Calculated properties

- Ti at the Σ11 (332)[1-10] symmetric tilt grain boundary in bcc Mo, one solute atom per 0.93 nm²: r2SCAN meta-GGA (remark: this method missed its lab check) segregation energy from a substitutional site in bulk Mo (negative if bound) (most stable site) 0.10 eV